Task: estimate the HSE06 result for Y2Cu2In (P4/mbm) (+1.6% uniaxial strain along [110]).
Answer: calculated band gap 0.00 eV

Task: estimate the HISS+SOC result for the Pd-Au-Cu compound Pd₆AuCu (P4/mmm, No. 123).
Answer: calculated band gap 0.00 eV

Task: estimate the r2SCAN result for MoRu3Co2 (P-6m2).
Answer: calculated band gap 0.00 eV

Q: What does HSE06 give for Zr₄ZnCdN (zirconium zinc cadmium nitride) (P-1, No. 2) (in the Zr₄ZnCdO lattice)?
A: The calculated band gap is 0.00 eV.

Task: estimate the BLYP+D3 result for BaSeP₂O₈ (C2/m, No. 12) (-4.5% (001) biaxial strain).
Answer: calculated band gap 2.71 eV

Task: estimate the r2SCAN result for Cd₇MgS₆Se₂ (P3m1, No. 156).
Answer: calculated band gap 1.35 eV

Task: estimate the HSE06 result for LiSr2AgP2 (Pmma).
Answer: calculated band gap 1.10 eV

Q: What does MGGAC give for Ba₂CoAuN (barium cobalt gold nitride) (P4/mmm, No. 123) (-1% (001) biaxial strain)?
A: The calculated band gap is 0.00 eV.

Task: estimate the PBEsol result for Zr₅Zn₂C₃ (zirconium zinc carbide) (R-3m, No. 166).
Answer: calculated band gap 0.00 eV

Q: What does LDA give for IrF₂I₂ (Cmmm, No. 65)?
A: The calculated band gap is 0.00 eV.

Task: estimate the WC result for Li₄HF₃ (Pm-3m, No. 221).
Answer: calculated band gap 6.85 eV

Task: estimate the GW (G0W0@PBEsol) result for a sheet of Hf2S3Se.
Answer: calculated band gap 2.19 eV

Q: What does B3PW91 give for krypton (Fm-3m, No. 225)?
A: The calculated band gap is 9.22 eV.
In experiments on Kr (solid, Fm-3m), the band gap is 11.6 eV (single crystal).

Q: What does OFR2 give for IrPt5 (C2/m) (at 16 GPa)?
A: The calculated band gap is 0.00 eV.

Task: estimate the HSE06 result for gallium(III) sulfide (I4₁md, No. 109) (ε_[001] = +1%, uniaxial).
Answer: calculated band gap 3.68 eV
When unstrained Ga2S3 (Cc) is measured, the band gap is 3.2 eV.

Task: estimate the HSE06 result for Zr4Pd3Au (Pm).
Answer: calculated band gap 0.00 eV